Calculated properties

LiCuCl2 (space group P3m1) | PET-OMAD-S (machine-learned potential) (remark: without LO-TO splitting) | highest phonon wavenumber at q = 0 (without LO–TO splitting) 355 1/cm
SnZrS4 (space group P2/m) | PBE+D3(BJ) (remark: without LO-TO splitting) | highest phonon wavenumber at q = 0 (without LO–TO splitting) 327 1/cm
Sn4PbSeTe4 (space group I4mm) | PET-MAD-S 1.6 (machine-learned potential) (remark: without LO-TO splitting) | highest phonon wavenumber at q = 0 (without LO–TO splitting) 127 1/cm
SnAl2CdSb4 (space group Cm) | DFT-PBEsol (remark: without LO-TO splitting) | highest phonon wavenumber at q = 0 (without LO–TO splitting) 309 1/cm
ordered In0.5Ga0.5Se (space group P6_3mc) | PET-OMat-S+D3(BJ) (machine-learned potential) (remark: without LO-TO splitting) | highest phonon wavenumber at q = 0 (without LO–TO splitting) 261 1/cm
ordered Sn0.5Ge0.5S0.5Se1.5 (space group Cm) | PET-OMAD-S+D3(BJ) (machine-learned potential) (remark: without LO-TO splitting) | highest phonon wavenumber at q = 0 (without LO–TO splitting) 305 1/cm
SnSi2Ge3 (space group Pmn2_1) | PET-OMAD-S (machine-learned potential) (remark: without LO-TO splitting) | highest phonon wavenumber at q = 0 (without LO–TO splitting) 385 1/cm
Al5PAs4 (space group R3m) | DFT-PBE (remark: without LO-TO splitting) | highest phonon wavenumber at q = 0 (without LO–TO splitting) 427 1/cm